Simulation summary

PBEsol+D3(BJ) predicts that magnesium sodium aluminum telluride (Mg2NaAlTe4) (I-42m) (remark: doubtful: it relaxed to a cell whose proportions differ from the given one's by over 8%) has a theoretical min. direct gap of 2.172 eV.